Simulation summary

## monoclinic TiNiCu2 (space group P2_1/m, #11)
PBEsol results
elastic Debye temperature: 365.0 K

## orthorhombic LaIn2S4 (space group Cmmm, #65)
r2SCAN-L results
density of states within about 0.4 eV of the Fermi level: 0.162 states/eV per atom

## V2CdCl6 (space group C2/m), sheet, 1 layer
r2SCAN+rVV10 results
remark: not the ground state
formation energy: -1.6 eV per atom

## cubic NiAl12 (space group Im-3, #204), neutral vacancy on the nickel sublattice (VNi), 52-atom cell, Ni-rich
PBEsol results
formation energy: 2.0 eV

## Sc6PtSe2 (space group P-62m), neutral Pt-on-Sc antisite (4-fold site), 27-atom cell, from the pure elements
r2SCAN results
formation energy: -1.0 eV

## orthorhombic LaYNiCu (110) surface (space group Amm2, #38), 8.5 Å film
PBEsol results
density of states within about 0.2 eV of the Fermi level: 1.063 states/eV per atom

## tetragonal Hf2MoIn (space group P4/mmm, #123)
r2SCAN results
formation energy: -0.3 eV per atom

## hexagonal Ti4GaGeN2 (space group P-6m2, #187)
HSE06 results
remark: doubtful: it includes the strain energy of another functional's geometry
formation energy: -1.3 eV per atom

## monoclinic Al6P5Sb (100) surface (space group C2, #5), 5.9 Å film
PBEsol+D3(BJ) results
remark: doubtful: the gap is so narrow that the bands may be crossed or inverted
computed smallest direct gap: 0.111 eV

## monoclinic W2V2S7Se (space group Cm, #8), neutral vacancy on the vanadium sublattice (v(V)) (site 1 of 2), 24-atom cell, from the pure elements
BEEF-vdW results
remark: doubtful: it includes the strain energy of another functional's geometry
formation energy: 4.5 eV

## Ca2Ag, thin (10-10)-oriented layer, about 7 Å thick, with Sr for the outermost Ca
HSE06 results
computed band gap: 0.0 eV

## hexagonal Ca3Mg2Au3 (space group P6_3/mcm, #193), neutral vacancy on the gold sublattice (VAu), 32-atom cell
r2SCAN+SOC results
density of states within about 0.4 eV of the Fermi level: 0.506 states/eV per atom

## tetragonal Pd5AuCu2 (space group I4/mmm, #139), nickel replacing copper (NiCu), 1 in 8
r2SCAN results
density of states within about 0.4 eV of the Fermi level: 0.855 states/eV per atom
spin polarisation near the Fermi level: -9.36 %
largest spin moment on one atom: 1.173 μB

## tetragonal CaZnIn5 (space group P4/mmm, #123), tin replacing zinc (SnZn), 1 in 4
PET-OMat-S (machine-learned potential) results
remark: doubtful: it relaxed to a cell whose proportions differ from the given one's by over 8%
substitution energy: 0.4 eV

## monoclinic Sr2Au2Sn (space group C2/m, #12)
r2SCAN+rVV10 results
density of states within about 0.4 eV of the Fermi level: 0.295 states/eV per atom

## monoclinic ordered Sn0.6Ge0.4Se2 (space group C2/m, #12), two-dimensional crystal, 1 layer
rVV10 results
cleavage energy: 0.4 J/m²

## monoclinic Bi3SbSeTe5 (space group Pm, #6)
B3LYP results
onset of strong absorption (10 per μm): 1.679 eV
reflectance at 589 nm: 57.78 %
refractive index at 589 nm: 6.765
extinction coefficient at 589 nm: 1.949
refractive index at 193 nm: 0.722
extinction coefficient at 193 nm: 1.451

## orthorhombic RbVSe2 (space group Fddd, #70), neutral vacancy on the vanadium sublattice (v(V)) (site 2 of 2), 32-atom cell
PBEsol results
density of states within about 0.4 eV of the Fermi level: 0.423 states/eV per atom
spin polarisation near the Fermi level: -19.15 %
net spin moment of the cell: 2.985 μB
largest spin moment on one atom: 0.642 μB

## monoclinic In2SSe2 (space group C2/m, #12), two-dimensional crystal, 2 layers
r2SCAN+D3(BJ) results
ionization energy: 6.4 eV

## trigonal HgGeS (space group P3m1, #156)
PET-OMat-S (machine-learned potential) results
bulk modulus: 10 GPa

## hexagonal ZnTe (zinc telluride) (space group P6_3mc, #186), (10-10)-oriented surface, 3.7 Å film
r2SCAN results
ionization energy: 5.7 eV
measured: ZnTe (phase not stated): ionisation energy 5.76 eV (photothreshold)

## monoclinic IrBiP (110) surface (space group P2_1/c, #14), 8.6 Å film
r2SCAN results
mean distance to the nearest neighbour: 2.407 Å
distance between the film's outermost nuclei: 8.549 Å
shortest distance between two atoms: 2.204 Å

## MgTi2C (space group R-3m)
BLYP results
density of states within about 0.4 eV of the Fermi level: 0.634 states/eV per atom

## MgSbSe2Br, thin (110)-oriented layer, about 11 Å thick (on the ordered crystal's own axes)
mBEEF results
ionization energy: 6.2 eV